Computed values

Task: estimate the GGA-PBEsol result for HfWN2 (No. 8).
Answer: theoretical energy band gap 0.0 eV